DFT (r2SCAN) run on Sn₂In₃CoCa₃ [P-62m], In_Ca⁰ center, vs. pure elements, 27 atoms/cell finished: E_form = 1.0 eV
BLYP run on BiPbAsO₅ [P-1] finished: theoretical energy band gap = 3.1 eV
DFT (PBEsol) run on (010) Mo₄WNb surface [Cmm2], film 11.2 angstroms in thickness finished: electronic density of states near the Fermi level (within about 0.2 eV) = 0.699 states/eV per atom
DFT (PBEsol) run on (10-10) Pd₆Ca₂Ge₃ surface [P-62m], film 12.6 angstroms in thickness finished: electronic density of states near the Fermi level (within about 0.2 eV) = 0.449 states/eV per atom